{"compound": "Zn3SeTe2", "space_group": "P63mc", "system": "(10-10) surface, 3.6 Å film", "method": "HSE12", "electron affinity χ [eV]": 2.9}
{"compound": "LaAlSe₃", "space_group": "No. 12", "method": "DSH", "calculated largest gap near E_F [eV]": 2.330, "calculated HOMO-LUMO energy gap ΔE_HL [eV]": 2.330}
{"compound": "H₂InAsO₅", "space_group": "No. 2", "system": "substitutional zinc impurity at the indium site, 1 in 4", "method": "HSE06", "calculated HOMO-LUMO energy gap ΔE_HL [eV]": 2.262, "net spin magnetic moment per cell [μB]": 1, "highest spin magnetic moment among all atomic sites [μB]": 0.550}
{"compound": "YSbS₃ (010) surface", "space_group": "No. 11", "system": "8.1 Å film", "method": "vdW-DF3-opt1", "calculated E_g (direct) [eV]": 1.603}
{"compound": "RbCrSe₂ (112̄0) surface", "space_group": "No. 160", "system": "7.6 Å film", "method": "r²SCAN", "calculated bandgap [eV]": 0.4}
{"compound": "Co", "system": "(0001) film, about 15 Å thick, with Cu for the outermost Co", "method": "HSE06", "electron work function [eV]": 4.6}
{"compound": "MnAl₄ (110) surface", "space_group": "No. 87", "system": "13.2 Å film", "method": "TASK", "remark": "doubtful", "electron work function [eV]": 4.1}
{"compound": "Ga₄Al₂N₃As₂P", "space_group": "No. 146", "method": "SevenNet-l3i5 (machine-learned potential)", "polycrystalline transverse sound velocity [km s⁻¹]": 2.290, "θ_D^el [K]": 302.3}
{"compound": "Zr₄TiIn₅", "space_group": "No. 123", "system": "neutral missing titanium atom, 40-atom cell", "method": "SOGGA", "average DOS within approximately ±0.4 eV of the Fermi level [states/eV per atom]": 0.708}
{"compound": "YBi2ScO6", "space_group": "P1", "method": "OFR2", "remark": "doubtful", "CBM effective mass [mₑ]": 1.14}
{"compound": "Cs₂Li₃I₅ (010) surface", "space_group": "No. 12", "system": "7.0 Å film", "method": "r²SCAN", "electron affinity χ [eV]": 1.4}
{"compound": "HfRh₆Sn", "space_group": "No. 123", "method": "HSEsol", "average DOS within approximately ±0.4 eV of the Fermi level [states/eV per atom]": 0.483}